Simulation summary

We ran PBE+D3(BJ) on Te substituting for Se (site 5 of 7) in Nb2Mo2SSe7 (P3m1) (1 in 21) and found that its lattice constant a is 3.344 Å, its lattice constant c is 25.17 Å, its mean distance from the doped site to its 3 nearest neighbours is 2.713 Å and its change in volume per atom is 0.880 %.
When the (110) surface of FeNiS4 (P2/m) (10.8 Å film) is calculated with optB88-vdW (remark: doubtful), the density of states within about 0.2 eV of the Fermi level is 0.522 states/eV per atom.
In the lab, In (I4/mmm) shows a mean surface energy of 0.63 J/m² (generally measured just below the melting point). We ran r²SCAN on the (001) surface of In (I4/mmm) (6.7 Å film) and found that its surface energy is 0.38 J/m2.
When diamond-cubic Ge(001) (d_slab = 8.5 Å, hydrogen termination) is calculated with revPBE+D3(BJ), the electron affinity is 3.33 eV.
When zinc on the mercury site in trigonal ordered Cd₀.₅Hg₀.₅Te (#156) (1 of 9 replaced) is calculated with PET-OMAD-S+D3(BJ) (machine-learned potential), the substitution energy is -0.50 eV.
When monoclinic Sn₃Si₄Ge₇ (#8) is calculated with GGA-PBEsol, the formation energy is 0.06 eV/atom.
When HfGe2Si3N8 (C2) is calculated with PBE0@PBE, the computed widest gap near the Fermi level is 4.156 eV and the computed gap between filled and empty levels is 4.156 eV.
We ran GGA-PBE on Si3C2Ge (C2221) and found that its lattice constant a is 4.826 Å, its lattice constant b is 14.13 Å, its lattice constant c is 4.787 Å, its density is 3.679 g/cm³, its mean distance to the nearest neighbour is 2.007 Å and its shortest distance between two atoms is 1.938 Å.
We ran GGA-PBE on the (110) surface of CuAl3 (P4/mmm) (9.8 Å film) and found that its work function is 4.45 eV.
We ran GGA-PBEsol on a film with its surfaces parallel to the (112̄0) planes of Ta₂BP (~8 Å thick, indexed on the ordered crystal's axes, outermost B replaced by C) and found that its mean distance to the nearest neighbour is 2.253 Å, its height between the outermost atoms is 7.231 Å and its distance from a replaced site to the nearest atom of the rest of the film is 2.128 Å.
When Au3AgIn (P3m1) is calculated with GGA-PBE, the density of states within about 0.2 eV of the Fermi level is 0.332 states/eV per atom.
We ran GGA-PBE on a film with its surfaces parallel to the (111) planes of Au (with a thickness of about 7 Å) and found that its work function is 5.29 eV.
When tetragonal LaCu₂Ge₂(100) (#139) (film 4.2 angstroms in thickness) is calculated with GGA-PBE (remark: doubtful), the density of states within about 0.2 eV of the Fermi level is 0.347 states/eV per atom.
We ran GGA-PBE on tellurium on the bromine site in rock-salt NaBr (1 of 16 replaced) and found that its net spin moment of the cell is 1 μB and its largest spin moment on one atom is 0.500 μB.
When NaLiNb2O6 (R3) is calculated with GGA-PBEsol, the density is 4.352 g/cm³, the mean distance to the nearest neighbour is 1.962 Å, the lattice constant a is 5.273 Å, the lattice constant c is 14.82 Å, the mean distance from Na to its 6 nearest neighbours is 2.358 Å and the mean distance from Li to its 6 nearest neighbours is 2.239 Å.
We ran GGA-PBEsol on monoclinic Na₂TaNbO₆ (#5) and found that its formation energy is -2.61 eV/atom.